Simulation summary

When a Ga atom (bonded to 4 O; 3.22 Å from the defect) at an O vacancy holding one H (charge -1; as H on metal; the missing O was bonded to 1 In, 1 Ga and 1 Zn; nearest metals In at 1.9 Å, Ga at 2.1 Å, Zn at 2.1 Å, Ga at 2.8 Å and Ga at 3.2 Å) in InGaZnO$_{4}$ with an amorphous structure is calculated with r2SCAN meta-GGA (remark: such values missed their lab check; a learned potential made the glass; it may ionize in a larger cell; metals trap two of the electrons, and in HSE06 such forms are almost never as stable as charge +1), the gallium-71 quadrupolar coupling C_Q is -19.9 MHz and the asymmetry parameter η of the electric field gradient tensor is 0.43. We ran LAK on r2SCAN geometries on a Ga atom (with a share of the trapped electrons; neighbours O at 1.84, 1.86 and 1.99 Å; nearest metal Ga at 2.47 Å; 1.64 Å from the defect) at an O vacancy (charge 0; the missing O was bonded to 3 Ga; nearest metals Ga at 1.6 Å, Ga at 1.6 Å, Ga at 2.4 Å, Ga at 3.2 Å and Zn at 3.4 Å) in a-In–Ga–Zn–O with cation ratio In:Ga:Zn = 1:2:1 (remark: such values missed their lab check; a learned potential made the glass) and found that its gallium-71 quadrupolar coupling C_Q is 23.9 MHz and its asymmetry parameter η of the electric field gradient tensor is 0.55.